Simulation summary

With PBEsol on HSE06 geometries, we obtain for the complex formed by a S-on-N substitution and a Cd-on-Ga substitution in gallium(III) nitride (charge +1, spin 1/2, about C1 symmetry, nucleus: S with 3 Ga at 2.22 to 2.24 Å and 1 Cd at 2.40 Å, part of the defect, 3.48 Å from the atom with the most spin) (remark: the isotropic part lacks core polarization) a ³³S hfcc a_iso of -0.28 MHz and an anisotropic ³³S hyperfine parameter b (A∥ = a + 2b) of 2.05 MHz.